First-principles data

orthorhombic calcium palladium arsenide Ca3Pd4As4 in #71, neutral V_Ca center, Ca-rich limit
functional: r2SCAN
defect formation energy: 3.73 eV

orthorhombic LiNiSbO4 in #74, neutral V_O center, O-rich limit
functional: r²SCAN+U
defect formation energy: 3.53 eV

alpha-calcium nitride, neutral V_N center, N-rich limit
functional: r2SCAN
defect formation energy: 2.62 eV

rhombohedral Na2SiTeO6 in #146, neutral V_O center, O-rich limit
functional: HSE06
defect formation energy: 2.63 eV

Mn4Al11 in P-1, neutral Mn vacancy, Mn-rich
functional: r2SCAN
defect formation energy: 1.61 eV

wurtzite-derived orthorhombic zinc tin nitride in #33, neutral V_N center, N-rich limit
functional: r2SCAN
defect formation energy: 0.80 eV

tetragonal lanthanum oxytelluride (La2O2Te) in #139, neutral V_La center, La-rich limit
functional: r2SCAN
defect formation energy: 9.61 eV

trigonal LaFeTeO6 in #149, neutral V_Te center, Te-rich limit
functional: r²SCAN+U
defect formation energy: 9.98 eV

Cd4Te3Se in Pmm2, neutral Se vacancy, Se-rich
functional: r²SCAN+rVV10
defect formation energy: 2.96 eV

orthorhombic La-Ir-In compound LaIrIn2 in #63, neutral V_In center, In-rich limit
functional: r2SCAN
defect formation energy: 1.65 eV

monoclinic Cu2CdSnTeSe3 in #8, neutral V_Se center, Se-rich limit
functional: r²SCAN+rVV10
defect formation energy: 1.82 eV

perovskite NdNiO3 in #62, neutral V_O center, O-rich limit
functional: r2SCAN
defect formation energy: 2.63 eV